* Y3Cu2In3(10-10) (#189), 19.4 Å slab: LDA density of states within about 0.2 eV of the Fermi level 0.776 states/eV per atom